Calculated properties

At the r²SCAN level, tetragonal Au2ThSi2 in I4/mmm, #139 shows a rigidity modulus of 53 GPa and a tensile modulus of 140 GPa.
At the r2SCAN+U level, monoclinic NiP4O11 in P21/c, #14 shows a rigidity modulus of 32 GPa and a tensile modulus of 75 GPa.